First-principles data

Q: What does r²SCAN give for titanium molybdenum nitride (TiMoN₂) in Cc (biaxial ε_∥ = +1.5%, (100) plane)?
A: The longest distance from N to its first shell of neighbours is 2.245 Å and the strain normal to the (100) plane is -1.208 %.

Q: What does GGA-PBE give for Ag₃PS₄ in I4̄2m?
A: The electron effective mass is 0.19 electron masses.